Computed values

Cr2Ta2O11 (R-3m) (gap: G0W0, wavelength: 193, thickness: 500) was studied in r2SCAN with independent particles and G0W0's gap, where absorption reaches 1 per μm, where its photon energy at α = 1 × 10⁴ cm⁻¹ equals 3.77 eV.
Within DFT-r2SCAN, Bi₄As₂Se₃ (No. 164) is found to have a shear modulus of elasticity of 16 GPa and a Young modulus of 42 GPa.
ZnHgTeS (No. 160) was studied in r2SCAN+rVV10, where its phonon mean-free-path at a normalised accumulated thermal conductivity of 0.5 at 300 K (Peierls–Boltzmann equation, r²SCAN) equals 16.5 nm and its four-phonon contribution to the total scattering rate of heat-carrying phonons at 300 K (BTE, r2SCAN) equals 38.1 %.
Cu₂Li₇N₃ (No. 166) was studied in r2SCAN+rVV10 with independent particles and HSE06's gap, where absorption reaches 1 per μm (remark: by direct transitions alone, 0.68 eV above the indirect gap), where its photon energy at α = 1 × 10⁴ cm⁻¹ equals 1.76 eV.
Within HSE06+D3, alpha-GaGeTe (temperature: 300) is found to have a κL along c at 300 K (HSE06, phonon BTE) of 3.42 W/(m·K).
V₄Ni₂O₉ (No. 9) was studied in DFT-HSE06, where its theoretical minimum direct band gap equals 1.20 eV.
Within DFT-r2SCAN, a (001)-oriented Ga₃NiZr₂ surface (No. 8) (no spin) is found to have a surface energy per unit area of 1.73 J/m^2.
CuCrSe2 (R3m) was studied in DFT-HSE06, where its theoretical VBM–CBM gap equals 0.94 eV.
In₃S₄ (No. 227) was studied in linear response in PBEsol, where its λ equals 1.20.
CrSr₃O₆ (No. 36) was studied in DFT-r2SCAN, where its clamped-ion dielectric permittivity ε(∞) equals 4.72, its lowest zone-centre optical mode frequency equals 33 1/cm, its highest Γ-point phonon frequency including LO–TO splitting equals 923 1/cm and its mean infrared-active phonon frequency equals 46 1/cm.
Au₇Pd₂ (No. 162) was studied in DFT-r2SCAN, where its total magnetic moment per atom equals 0.00 μB per atom.
BaSn2P2 (R-3m) was studied in r2SCAN+rVV10, where its ΔHf equals -0.61 eV per atom.
Within the Boltzmann equation for a metal (r2SCAN, scaled by Ziman's formula, with PBEsol's spin-orbit correction), In₄IrBa (No. 51) is found to have an electrical resistivity due to phonon scattering at 77 K in the Ziman approximation, using r2SCAN with any correction for spin-orbit interaction of 7.72 μΩ-cm.
Bi₂SrO₄ (No. 12) was studied in r2SCAN+rVV10 with the gap of HSE06, with independent particles, where its imaginary part of the film's refractive index at 633 nm equals 0.00 and its 633 nm refractive index (RI) of the film equals 2.23.
Within DFT-r2SCAN, the (01-12) surface of ZnSnF6 (R-3) (remark: may be polar) is found to have a surface energy per unit area of 1.70 J/m^2.
Cu₂GeTe₂Se (No. 36) (temperature: 300, mass of: Ge, mass: 28.1) was studied in Boltzmann equation in r2SCAN, with Ge's mass set to 28.1 (remark: without scattering by electrons), where its r2SCAN lattice thermal conductivity κ_lat in the b direction at 300 K from the Boltzmann transport equation with one element's mass altered equals 4.58 W/(m·K) and its c-axis lattice thermal conductivity at 300 K from the Boltzmann transport equation in r2SCAN with the atomic mass of one element altered equals 4.44 W/(m·K).